Compound; Case; Theory; Remark; Result
hydroxylated w-ZnO(10-10), 3.0 OH_t + 3.0 OH_b + 3.0 H2O per nm²; "surface O atom (bonded to H, and to Mo of the adsorbate; donating an H bond to O; 2.3 Å above the adsorbate-free surface's top heavy atom) beside reacted MoO2Cl2 (split into ClHMoO3 (with OH from the slab, with no bond to the surface) and Cl (on Zn)), coverage 0.75 per nm²"; r²SCAN+rVV10; other products may be lower; "bond length O-H 1.01 Å; bond length O-Mo (to the adsorbate) 1.83 Å; hydrogen-bond length from H to its acceptor (donated to O) 1.63 Å"
fluorinated anatase TiO2(101), with 5.2 terminal F and 5.2 bridging F per nm²; "O atom (bonded to H and C, and to Ti of the surface; donating an H bond to F) of intact adsorbed MeOH, coverage 0.86 per nm²"; r²SCAN+rVV10; -; "bond length O-H 0.98 Å; bond length O-C 1.44 Å; bond length O-Ti (to the surface) 2.18 Å; hydrogen-bond length from H to its acceptor (donated to F) 1.76 Å; height above the adsorbate-free surface's top heavy atom 0.1 Å"